When Mo3W3CoIr (R3) is calculated with DFT-LDA (remark: doubtful: it includes the strain energy of another functional's geometry), the energy of mixing from Mo6CoIr and W6CoIr in the Pm-3 structure is -4.766 meV/atom.